Computed values

With r2SCAN, we obtain for interstitial H in monoclinic HfO2 (space group P21/c) (charge -1) (remark: such values missed their lab check) a defect-induced change in the 1s binding energy of one oxygen atom 2.1 Å from the center of the defect (initial-state model, relative to the perfect crystal) of -0.40 eV, an O 1s BE shift vs. the defect-free crystal in the initial-state approximation (single atom 2.2 Å from the defect centre, 3rd highest in value of 3 environments at this distance) of -0.52 eV, an oxygen 1s initial-state chemical shift in binding energy, referenced to the perfect lattice, for the atom with the 2nd highest value among 3 distinct kinds lying 2.2 Å from the centre of the defect of -0.28 eV, an oxygen 1s initial-state core-level shift (CLS) in binding energy with respect to the pristine crystal, for the one atom with the highest value among 3 inequivalent types 2.2 Å from the center of the defect of -0.16 eV, a defect-induced change in the 1s binding energy of one oxygen atom 2.6 Å from the center of the defect (initial-state model, relative to the perfect crystal) of -0.15 eV and an O 1s binding energy shift from the defect-free crystal in the initial-state approximation, for one atom 2.7 Å from the defect centre (lower value of 2 site types at this distance) of -0.21 eV.